* CH3CHCH2 adsorbate on Rh(211): RPBE//rev-vdW-DF2 (remark: the same calculation in rev-vdW-DF2 missed its lab check) adsorption energy (negative values indicate binding) -0.77 eV, formation energy referenced to gas-phase CH4 and H2 2.27 eV
* hexafluorobutadiene adsorbed on bare α-quartz SiO2(0001), closed by siloxane bridges, coverage 0.70 per nm², intact: r2SCAN+rVV10 (remark: not checked against measurements) E_ads (negative for stable adsorption) -0.46 eV
* PhSH adsorbed on hydroxylated monoclinic HfO2(-111), with 2.3 terminal OH and 2.3 bridging OH per nm², coverage 0.76 per nm², intact: HSE06-D3//r2SCAN+rVV10 (remark: not checked against measurements) E_ads (negative for stable adsorption) -1.50 eV
* SiH2(NHtBu)2 adsorbed on bare anatase TiO2(101), coverage 0.52 per nm², intact: ωB97M-V//r2SCAN+rVV10 (remark: not checked against measurements; at best metastable, as a reacted form is lower in r2SCAN+rVV10) E_ads (negative for stable adsorption) -1.63 eV